1. CdTe (space group F-43m, cubic), Na on Cd's site at the Cd core of the Frank partial of interstitial type, Burgers vector 1/3⟨111⟩, line along ⟨110⟩, fault plane (111), lowest core structure found, one defect per 18.5 Å of line: HSE06 on r2SCAN geometries (remark: not checked against measurements; includes the potential of a charged line, which depends on the cell) (+1/-1) transition level above the bulk valence band maximum for the defect at the dislocation core 1.22 eV
2. AlN (space group P6_3mc, hexagonal), interstitial C at the ⟨a+c⟩ mixed TD, Burgers vector 1/3⟨11-23⟩, line along [0001], glide plane (1-100), lowest core structure found, one defect per 10.0 Å of line: HSE06 on r2SCAN geometries (remark: not checked against measurements) Fermi level above the bulk VBM at which the defect in the bulk changes between charge states +1 and 0 2.80 eV, Fermi level above the bulk VBM at which the defect in the bulk changes between charge states 0 and -1 3.63 eV, Fermi level above the bulk VBM at which the defect in the bulk changes between charge states -1 and -2 4.20 eV
3. BAs (space group F-43m, cubic), Cd_B at the B core of the 90° Shockley partial dislocation, Burgers vector 1/6⟨112⟩, line along ⟨110⟩, glide plane (111), core structure: glide set, with the double-period reconstruction, one defect per 13.5 Å of line: r2SCAN meta-GGA (remark: not checked against measurements) (+1/0) transition level above the bulk valence band maximum for the defect at the dislocation core 0.33 eV, Fermi level above the bulk VBM at which the defect in the bulk changes between charge states 0 and -1 0.16 eV
4. GaAs (space group F-43m, cubic), V_Ga at the As core of the vacancy-type Frank partial, Burgers vector 1/3⟨111⟩, line along ⟨110⟩, fault plane (111), lowest core structure found, one defect per 16.0 Å of line: HSE06 on r2SCAN geometries (remark: not checked against measurements; includes the potential of a charged line, which depends on the cell) (0/-1) transition level above the bulk valence band maximum for the defect at the dislocation core 0.52 eV, (-1/-3) transition level above the bulk valence band maximum for the defect at the dislocation core 1.13 eV
5. Si (space group Fd-3m, cubic), interstitial As in the core of the full 60° dislocation, Burgers vector 1/2⟨110⟩, line along ⟨110⟩, glide plane (111), core structure: glide set, with a 5/7 ring and its core atoms paired along the line, one defect per 15.4 Å of line: r2SCAN meta-GGA (remark: not checked against measurements) Fermi level above the bulk VBM at which the defect in the bulk changes between charge states +3 and 0 0.16 eV, Fermi level above the bulk VBM at which the defect in the bulk changes between charge states 0 and -1 0.51 eV
6. SiC (space group P6_3mc, hexagonal), Si-site Al at the C core of the vacancy-type Frank partial dislocation, 4H polytype, Burgers vector 1/4[0001], line along ⟨11-20⟩, fault plane (0001), lowest core structure found, one defect per 12.3 Å of line: r2SCAN meta-GGA (remark: not checked against measurements) (+1/0) transition level above the bulk valence band maximum for the defect at the dislocation core 0.75 eV, (0/-1) transition level above the bulk valence band maximum for the defect at the dislocation core 1.03 eV
7. InP (space group F-43m, cubic), P vacancy at the In-type core of a perfect 60-degree dislocation, Burgers vector 1/2⟨110⟩, line along ⟨110⟩, glide plane (111), core structure: glide set, with a 5/7 ring and a single period, one defect per 16.7 Å of line: r2SCAN meta-GGA (remark: not checked against measurements) Fermi level above the bulk VBM at which the defect in the bulk changes between charge states +1 and -1 0.76 eV
8. AlAs (space group F-43m, cubic), Al-site Be at a perfect 60° dislocation with Al core, Burgers vector 1/2⟨110⟩, line along ⟨110⟩, glide plane (111), core structure: glide set, with a 5/7 ring and a single period, one defect per 16.1 Å of line: r2SCAN meta-GGA (remark: not checked against measurements; includes the potential of a charged line, which depends on the cell) (+1/-1) transition level above the bulk valence band maximum for the defect at the dislocation core 0.61 eV
9. ZnTe (space group F-43m), interstitial Na at the Te core of the 30° Shockley partial, Burgers vector 1/6⟨112⟩, line along ⟨110⟩, glide plane (111), lowest core structure found, one defect per 17.3 Å of line: r2SCAN meta-GGA (remark: not checked against measurements; includes the potential of a charged line, which depends on the cell) (+2/+1) transition level above the bulk valence band maximum for the defect at the dislocation core 0.50 eV
10. Ge (space group Fd-3m), interstitial H at the 90° Shockley partial, Burgers vector 1/6⟨112⟩, line along ⟨110⟩, glide plane (111), core structure: glide set, with the single-period reconstruction, one defect per 16.1 Å of line: r2SCAN meta-GGA (remark: not checked against measurements) Fermi level above the bulk VBM at which the defect in the bulk changes between charge states +1 and -1 0.29 eV
11. GaP (space group F-43m, cubic), Ni_Ga at the P core of the 30° Shockley partial dislocation, Burgers vector 1/6⟨112⟩, line along ⟨110⟩, glide plane (111), core structure: glide set, with its core atoms paired along the line, one defect per 15.4 Å of line: HSE06 on r2SCAN geometries (remark: not checked against measurements; one charge is missing in this method; includes the potential of a charged line, which depends on the cell) (0/-2) transition level above the bulk valence band maximum for the defect at the dislocation core 0.54 eV
12. GaSb (space group F-43m), Cu on Ga's site at the Ga core of the 30° Shockley partial, Burgers vector 1/6⟨112⟩, line along ⟨110⟩, glide plane (111), core structure: glide set, with its core atoms paired along the line, one defect per 17.3 Å of line: r2SCAN meta-GGA (remark: not checked against measurements) (0/-1) transition level above the bulk valence band maximum for the defect at the dislocation core 0.23 eV, (-1/-2) transition level above the bulk valence band maximum for the defect at the dislocation core 0.33 eV, Fermi level above the bulk VBM at which the defect in the bulk changes between charge states 0 and -1 0.05 eV, Fermi level above the bulk VBM at which the defect in the bulk changes between charge states -1 and -2 0.14 eV